r²SCAN gives Bi₃GaHf₂ (space group P4̄m2) an electronic density of states N(EF) with SO coupling of 0.32 per eV per atom. r²SCAN gives Pt₆PdSb₂ (space group Immm) an electronic density of states N(EF) with SO coupling of 0.59 per eV per atom. r²SCAN predicts that La5Ir2Ge5 (space group C2/m) has an electronic density of states N(EF) with SO coupling of 0.52 per eV per atom. r²SCAN gives AlPtIrSc (space group F4̄3m) an electronic density of states N(EF) with SO coupling of 0.58 per eV per atom and a spin-orbit-corrected cohesive energy E_coh of 5.83 eV per atom. r²SCAN gives MgTi2MnIr2Al2 (space group P-4m2) an electronic density of states N(EF) with SO coupling of 0.25 per eV per atom and a spin-orbit-corrected cohesive energy E_coh of 5.00 eV per atom. r²SCAN gives Sn₂In₆Co (space group P6̄2m) an electronic density of states N(EF) with SO coupling of 0.40 per eV per atom. r²SCAN gives IrMg₃Ca (space group P2₁/m) an electronic density of states N(EF) with SO coupling of 0.39 per eV per atom and a spin-orbit-corrected cohesive energy E_coh of 2.94 eV per atom. r²SCAN predicts that AlAu₄Mg₃Sr₂ (space group P4̄m2) has an electronic density of states N(EF) with SO coupling of 0.42 per eV per atom.